Computed values

[LDA (VWN)] Ba2RuNbO6 (P4/mmm), biaxially strained by +3% in the (001) plane: average DOS within approximately ±0.2 eV of the Fermi level = 0.396 states/eV per atom, degree of spin polarisation around EF = -18.47 %, maximum atom-resolved spin moment = 0.707 Bohr magnetons
[GGA-PBEsol] Fe2CoPtNi4 (Pmm2): average DOS within approximately ±0.2 eV of the Fermi level = 0.691 states/eV per atom, degree of spin polarisation around EF = -52.17 %, maximum atom-resolved spin moment = 2.877 Bohr magnetons
[r²SCAN+rVV10] TaNbSe3Te (P3m1): average DOS within approximately ±0.2 eV of the Fermi level = 0.902 states/eV per atom
[rev-vdW-DF2] AlPN2 (Pmma): average DOS within approximately ±0.2 eV of the Fermi level = 0.254 states/eV per atom
[GGA-PBEsol] SmCo2Ge2 (I4/mmm), biaxially strained by -1.6% in the (001) plane: average DOS within approximately ±0.2 eV of the Fermi level = 1.933 states/eV per atom, degree of spin polarisation around EF = 74.62 %, maximum atom-resolved spin moment = 5.374 Bohr magnetons, E(ε) − E(0) = 5.450 meV/atom, ⟨σ∥⟩ (tension positive) = -3.369 GPa
[SCAN] PtNiGeSi (Pm), biaxially strained by +1.2% in the (001) plane: average DOS within approximately ±0.2 eV of the Fermi level = 0.331 states/eV per atom
[rev-vdW-DF2] SnCd3Se2Te2 (Pm), same cell size and shape as SnGe3Se2Te2: average DOS within approximately ±0.2 eV of the Fermi level = 0.247 states/eV per atom
[LDA] SnMoSe4 (P3m1) (remark: doubtful): average DOS within approximately ±0.2 eV of the Fermi level = 0.312 states/eV per atom
[PBE+D3(BJ)] TaSnS4 (P2/m), same cell size and shape as TaPtS4: average DOS within approximately ±0.2 eV of the Fermi level = 0.382 states/eV per atom
[GGA-PBE] TaNbN2 (Imm2), uniaxial strain ∥ [001]: +1% (remark: doubtful): average DOS within approximately ±0.2 eV of the Fermi level = 0.064 states/eV per atom
[MS2] Ta2NbCN2 (Pm): average DOS within approximately ±0.2 eV of the Fermi level = 0.218 states/eV per atom
[MS2] VNbCP (P-6m2), -2.4% biaxial strain in the (10-10) plane (remark: doubtful: the k-mesh, or the interpolation on it, may be too coarse): average DOS within approximately ±0.2 eV of the Fermi level = 0.358 states/eV per atom
[GGA-PBEsol] HfTi2Ni2Si3 (Pm), biaxially strained by +1% in the (001) plane: average DOS within approximately ±0.2 eV of the Fermi level = 1.012 states/eV per atom, E(ε) − E(0) = 0.528 meV/atom, ⟨σ∥⟩ (tension positive) = 0.627 GPa
[WC] VFe3N (Pm-3m) (remark: doubtful): average DOS within approximately ±0.2 eV of the Fermi level = 1.064 states/eV per atom, degree of spin polarisation around EF = -3.18 %, maximum atom-resolved spin moment = 1.416 Bohr magnetons
[PW91] Al2Cu (Fm-3m), external pressure of 20 GPa: average DOS within approximately ±0.2 eV of the Fermi level = 0.261 states/eV per atom, average vF = 11.64 10⁵ m/s
[GGA-PBEsol] beta-niobium subnitride, biaxially strained by -2.4% in the (0001) plane: average DOS within approximately ±0.2 eV of the Fermi level = 0.373 states/eV per atom, E(ε) − E(0) = 24.13 meV/atom, ⟨σ∥⟩ (tension positive) = -12.21 GPa
[GGA-PBEsol] Ru2PtNiAl4 (Pm): average DOS within approximately ±0.2 eV of the Fermi level = 0.569 states/eV per atom
[rev-vdW-DF2] MgN2 (I4/mmm): average DOS within approximately ±0.2 eV of the Fermi level = 0.547 states/eV per atom, average vF = 3.913 10⁵ m/s
[r²SCAN] AlCu (P-6m2), +2% uniaxial strain along [1-100], other dimensions held: average DOS within approximately ±0.2 eV of the Fermi level = 0.230 states/eV per atom, average vF = 8.546 10⁵ m/s, E(ε) − E(0) = 2.734 meV/atom, uniaxial stress σ (positive in tension) = 3.257 GPa
[GGA-PBE] AgAu2Sn (F-43m): average DOS within approximately ±0.2 eV of the Fermi level = 0.274 states/eV per atom, average vF = 9.413 10⁵ m/s
[GGA-PBEsol] SnGePb6 (P-42m), biaxially strained by +0.75% in the (001) plane: average DOS within approximately ±0.2 eV of the Fermi level = 0.261 states/eV per atom
[GGA-PBE] TiSi (titanium monosilicide) (Cmmm), -4.5% biaxial strain in (001), no Poisson relaxation: average DOS within approximately ±0.2 eV of the Fermi level = 0.495 states/eV per atom, E(ε) − E(0) = 57.85 meV/atom, ⟨σ∥⟩ (tension positive) = -15.80 GPa
[TPSS] PdNiGeSi (Pmn21), biaxially strained by +3% in the (001) plane: average DOS within approximately ±0.2 eV of the Fermi level = 0.272 states/eV per atom, E(ε) − E(0) = 16.55 meV/atom, ⟨σ∥⟩ (tension positive) = 5.723 GPa
[PBE+D3(BJ)] In2SbP (P4mm) (remark: doubtful): average DOS within approximately ±0.2 eV of the Fermi level = 0.210 states/eV per atom